Simulation summary

Li2RuBr6 (P-31m) / r2SCAN+rVV10 / heat of formation: -0.97 eV per atom